First-principles data

* adsorbate-free InSb(110), reaction SiH4(g) → SiH3* + H* (dissociative adsorption; SiH3 goes to the Sb atom and H to the In atom) at two bonded surface atoms (bare In and bare Sb), A = 1.80 nm² per surface cell: ωB97M-V//r2SCAN+rVV10 (remark: not checked against measurements) binding energy before reaction (negative if bound) -0.35 eV, reaction energy ΔE, separated reactants → product 0.73 eV, product energy referenced to the separated reactants, at the energetically preferred site found -0.28 eV
* cubic diamond (carbon), calcium substitutional (Ca<sub>C</sub>), 1 × 10^20 defects per cm^3, each with charge +2 and 2 unpaired electrons, no phonon scattering by free carriers: r2SCAN + T-matrix and Boltzmann transport (remark: this method missed its lab check on dopants that give free carriers; leaves out scattering by the defect's spin or reorientation; may not be converged in the phonon mesh; rough, as its spin state depends on the k-points) phonon thermal conductivity at 300 K with the defect's mass mismatch but unchanged force constants 807 W m-1 K-1, κ<sub>lat</sub> at 300 K with the defect modeled as a pure force-constant perturbation 489 W m-1 K-1
* BAs (F-43m) with 6.25% of the B atoms replaced by Zn (2.3×10²¹ cm⁻³), regularly spaced neutral dopants, constrained to the pristine r2SCAN cell, no SO coupling: TASK on r2SCAN geometries (remark: the same calculation in HSE06 missed its lab check) optical hole mass with E<sub>F</sub> shifted rigidly in the undoped host bands to give the same hole count 0.342 m₀, unscreened ħω_p (undoped host, rigid bands, same hole concentration) 3.03 eV
* non-crystalline Ga-Zn oxide of metal composition Ga:Zn = 1:1, O atom (of those within 4 Å) whose 1s level changes most at an O vacancy (charge +2): HSE06 ΔSCF on r2SCAN geometries (remark: not checked against measurements; a learned potential made the glass; without the cell's charged background, about 0.2 eV higher per unit of positive charge; most sites include a lasting rearrangement of the glass) average O 1s binding energy of the 5 sites bonded to 3 Ga and 1 Zn minus the average for O in the defect-free film 1.05 eV, average O 1s binding energy of the 7 sites bonded to 1 Ga and 2 Zn minus the average for O in the defect-free film -0.18 eV
* amorphous indium gallium zinc oxide with an atomic ratio of In:Ga:Zn = 3:1:1, 15 non-hydroxyl O atoms (those within 4 Å of the defect) at an O vacancy holding two H (charge +2; as one H on metal and a hydroxyl; the missing O was bonded to 4 In; nearest metals In at 2.1 Å, In at 2.5 Å, In at 2.6 Å, In at 3.1 Å and In at 3.7 Å): r²SCAN (remark: not checked against measurements; a learned potential made the glass; without the cell's charged background, about 0.2 eV higher per unit of positive charge) average O 1s XPS binding-energy shift (initial-state approximation, referenced to the same atoms without the defect) 0.00 eV
* unmodified ruthenium (0001), ordered monolayer of the carboxylic acid C7H5F9O2 (R-COOH → RCOO* + ½ H2, R = 1H,1H,2H,2H-perfluorohexyl): BEEF-vdW on rev-vdW-DF2 geometries (remark: not checked against measurements; a small difference, which magnifies errors) incremental reaction energy per added molecule (2.27 → 2.65 nm⁻², negative if exothermic) -1.5 eV, incremental reaction energy per added molecule (2.65 → 3.17 nm⁻², negative if exothermic) -1.5 eV
* Ga_As substitutional defect near the HfO<sub>2</sub>/GaAs(110) interface, 7.3 Å from interface 1 toward the GaAs bulk, top (110) GaAs/HfO<sub>2</sub> boundary, bonds to 4 Ga: HSE (remark: one site in one model; this method missed its lab check) isotropic 69Ga hyperfine parameter at the most spin-polarized atom in charge state +1 -79.1 MHz
* amorphous indium gallium zinc oxide with an atomic ratio of In:Ga:Zn = 1:3:2, O atom (bonded to 2 In, 1 Ga and 1 Zn; 3.43 Å from the defect) at an O vacancy (charge 0; the missing O was bonded to 2 In and 1 Ga; nearest metals In at 1.3 Å, In at 1.8 Å, Ga at 2.9 Å, Zn at 3.3 Å and Zn at 3.5 Å): r²SCAN (remark: such values missed their lab check; a learned potential made the glass) ¹⁷O QCC (C_Q) -2.75 MHz, quadrupolar asymmetry 0.49
* (101)-oriented α-cristobalite SiO<sub>2</sub> with a single-silanol surface concentration of 4.9 × 10¹⁴ cm⁻², surface O atom (bonded to Si, and to Si of the adsorbate; 0.1 Å below the adsorbate-free surface's top heavy atom; one of 2 alike) beside the adsorbed product of the step O-H* + O-SiCl3* → (O)2SiCl2* + HCl (earlier: SiCl4 binds at O-H and loses Cl as HCl), θ = 0.61 nm⁻²: r2SCAN on r2SCAN+rVV10 geometries (remark: the product may have lower forms) Q<sub>Bader</sub> of O (ground state) -1.61 e, net Bader charge of the core-ionized oxygen atom, core-hole charge included -0.90 e
* molybdenum interstitial in amorphous Ge<sub>2</sub>As<sub>3</sub>Se<sub>5</sub>, q = +2, average of the lowest-energy sites of the cells: r²SCAN (remark: this method missed its lab check; a learned potential made the glass; the guest binds to a flaw of the glass in some cells) d<sub>NN</sub> of Mo 2.50 Å
* interstitial H in amorphous In-Mg-O with an In/Mg atomic ratio of 5/1, 145-atom model no. 4, E<sub>F</sub> = E<sub>CBM</sub>, chemical potential from ½H<sub>2</sub>: HSE06 (relaxed in HSE06) (remark: a learned potential made the glass; not checked against measurements; includes a lasting rearrangement of the glass) ΔE<sub>f</sub> of OH adjacent to two trapped electrons at its lowest-energy site (q = -1) 0.35 eV
* reaction Ti(CH3)2Cp2* → Ti(cyclo[CCHCHCHCH])(CH3)2(Cp)* + H* on Si-terminated C54-TiSi2(111) precovered with 5.5 I per nm², in-plane cell area 1.82 nm²: optB88-vdW//rev-vdW-DF2 (remark: the same calculation in rev-vdW-DF2 missed its lab check on clean surfaces' barriers; the surface itself rearranges; the layer rearranges into a higher form than its reference, and a lower one may exist) forward barrier E<sub>a</sub>,fwd, referenced to the adsorbed reactant 1.64 eV, energy of the activated complex relative to the reactant in the gas phase 0.87 eV
* non-crystalline In-Ga oxide of metal composition In:Ga = 2:1, O atom (bonded to 3 In and 1 Ga; 3.24 Å from the defect) at interstitial H (charge -1; as a hydroxyl; nearest metals Ga at 2.3 Å, Ga at 2.4 Å, In at 2.6 Å, In at 2.8 Å and Ga at 3.0 Å): r²SCAN (remark: such values missed their lab check; a learned potential made the glass; it may ionize in a larger cell; metals trap two of the electrons, and in HSE06 such forms are almost never as stable as charge +1; includes a lasting rearrangement of the glass) ¹⁷O QCC (C_Q) -1.46 MHz, quadrupolar asymmetry 0.54
* the reaction CCCH(O)O* → HCOO* + C2* on Ir(100): harmonic transition-state theory on r2SCAN+rVV10//rev-vdW-DF2 (remark: the same calculation in rev-vdW-DF2 missed its lab check on barriers) log10 k<sub>f</sub>(200 °C) in s⁻¹ 9.7, log10 k<sub>f</sub>(300 °C) in s⁻¹ 10.4, log10 k<sub>f</sub>(400 °C) in s⁻¹ 10.9, log10 of the backward rate constant in site⁻¹ s⁻¹ at 300 °C and unit coverages 3.0
* non-crystalline Ga-Zn oxide of metal composition Ga:Zn = 5:1, O atom (bonded to 3 Ga; 3.22 Å from the defect) at an O vacancy (charge +2; the missing O was bonded to 3 Ga; nearest metals Ga at 2.0 Å, Ga at 2.1 Å, Ga at 2.7 Å, Ga at 2.9 Å and Ga at 3.3 Å): LAK on r2SCAN geometries (remark: such values missed their lab check; a learned potential made the glass; includes a lasting rearrangement of the glass) ¹⁷O QCC (C_Q) 5.37 MHz
* β-gallia, calcium on the gallium site complexed with hafnium on the gallium site (Ca<sub>Ga</sub>–Hf<sub>Ga</sub>), charge 0, on the Ga site with 6 O at 1.94 to 2.07 Å, atom: Ca with 6 O at 2.16 to 2.35 Å, part of the defect: r²SCAN QTAIM atomic charge of Ca in the ground state 1.55 e